Simulation summary

Crystal; Space group; System; Theory; Remark; Result; lab value
CsInBr3; P-1; (001) slab, film 8.7 angstroms in thickness; sX-LDA; -; electron affinity 2.91 eV; -
HgGeSe; P21/m; (100) slab, film 11.8 angstroms in thickness; DFT (PBEsol); -; "mean distance to the nearest neighbour 2.692 Å; distance between the film's outermost nuclei 10.81 Å; shortest distance between two atoms 2.553 Å"; -
HgGa4As4S; R3m; (11-20) slab, film 6.0 angstroms in thickness; DFT (PBEsol); -; surface energy 0.61 J/m2; -
RuRhTe4; P21/c; -; MACE-MPA-0 (machine-learned potential); -; lowest optical phonon at the zone centre (negative if imaginary) 75.00 cm⁻¹; -
ScMoO4F; C2/m; neutral Sc vacancy, 28-atom cell; DFT (r2SCAN); doubtful: the cell isn't fully relaxed; "net spin moment of the cell 3 μB; largest spin moment on one atom 0.735 μB"; -
BaAl2S4; I422; (100) slab, film 7.7 angstroms in thickness; hybrid DFT (HSE06); -; calculated band gap 4.48 eV; bulk BaAl2S4 (cubic, Pa-3): band gap = 4.1 eV
In5NAs3Sb; R3m; Si-for-Sb substitution, 1-in-4 replacement; r2SCAN+SOC; doubtful: it includes the strain energy of another functional's geometry; substitution energy 0.70 eV; -
CaYPt2; Fm-3m; -; HSEsol; -; calculated band gap 0.00 eV; -
Hf4Cu4Ge2Si2Bi3Sb; Fmm2; -; DFT (PBEsol); -; formation energy -0.20 eV/atom; -
SrMg5In6; -; (010) surface slab, film thickness ca. 7 Å, Miller indices {110} in the underlying tetragonal lattice, Al substitution at the outermost In positions; DFT (r2SCAN); doubtful; density of states within about 0.2 eV of the Fermi level 0.524 states/eV per atom; -
ZrP2O7; Pnnm; (001) surface, 5.4 Å film; SevenNet-0 (machine-learned potential); -; surface energy 0.86 J/m2; -
PbSbO2I; Cmcm; (100) slab, film 8.6 angstroms in thickness; DFT (PBEsol); -; electron affinity 4.51 eV; -
RbRuF6; -; (11-20) surface slab, t ≈ 8 Å, outermost F atoms replaced with Cl; hybrid DFT (HSE06); -; largest spin moment on one atom 1.830 μB; -
LaPtGaN; P4/nmm; neutral Pt vacancy, 32-site supercell, all Δμ = 0 relative to the elemental phases; DFT (PBEsol); -; formation energy 2.22 eV; -
Rh2PdSb; I4/mmm; Pt substituting for Rh, 1 in 16; r2SCAN+rVV10; -; density of states within about 0.4 eV of the Fermi level 0.855 states/eV per atom; -
Ca2SnO4; Imma; Ga-for-Sn substitution, 1-in-4 replacement; SCAN; -; "calculated widest gap near the Fermi level 2.612 eV; calculated gap between filled and empty levels 0.000 eV"; undoped Ca2SnO4 (Pbam): band gap = 5.05 eV